InSiTe$_{2}$S (C2, #5) by SevenNet-l3i5+D3(BJ) (machine-learned potential) => G$_{VRH}$ 13.40 GPa, Hill Young's modulus E$_{H}$ 34.20 GPa, Γ-point frequency of the computational cell's topmost phonon branch 544.8 cm-1, E$_{mix}$ (ref. InSiTe$_{3}$ and InSiS$_{3}$, both P$\bar{3}$1m) -8.922 meV/atom, Poisson's ratio from the Hill-averaged bulk and shear moduli 0.276